First-principles data

At the r2SCAN + SOC level, hole transport in Ba₃GeO₄ (#31) shows a maximum PF/τ at 300 K of 12 ×10¹⁰ W/(m K² s), a maximum PF/τ at 600 K of 35 ×10¹⁰ W/(m K² s) and a maximum PF/τ at 900 K of 53 ×10¹⁰ W/(m K² s).

At the r2SCAN + SOC level, negative charge carriers (e⁻) in SbSeS₅ (#1) shows a maximum PF/τ at 300 K of 8.5 ×10¹⁰ W/(m K² s), a maximum PF/τ at 600 K of 14 ×10¹⁰ W/(m K² s) and a maximum PF/τ at 900 K of 15 ×10¹⁰ W/(m K² s).

At the r2SCAN + SOC level, holes in Ge2AsS2 (C2/m) (remark: The undoped crystal's own electrons and holes change the coefficient by 10 μV/K or more up to 10²¹ per cm³ at 300 K, up to 10²¹ at 600 K and up to 10²¹ at 900 K, and the second set's often at heavier doping and lower temperature too. Those values hang on the overlap, and on giving electrons and holes the same relaxation time. r2SCAN can close a real gap. HSE06 gives these bands no gap) shows a maximum PF/τ at 300 K of 0.38 ×10¹⁰ W/(m K² s), a maximum PF/τ at 600 K of 1.4 ×10¹⁰ W/(m K² s) and a maximum PF/τ at 900 K of 2.7 ×10¹⁰ W/(m K² s).

At the r2SCAN + SOC level, holes in Sr2ScTaS6 (P21/c) (remark: The undoped crystal's own electrons and holes change the coefficient by 10 μV/K or more up to 10¹⁸ per cm³ at 900 K, and the second set's often at heavier doping and lower temperature too. Those values hang on the gap, and on giving electrons and holes the same relaxation time. r2SCAN usually makes a gap too narrow. HSE06 gives these bands a gap of 1.62 eV) shows a maximum PF/τ at 300 K of 5.4 ×10¹⁰ W/(m K² s), a maximum PF/τ at 600 K of 15 ×10¹⁰ W/(m K² s) and a maximum PF/τ at 900 K of 25 ×10¹⁰ W/(m K² s).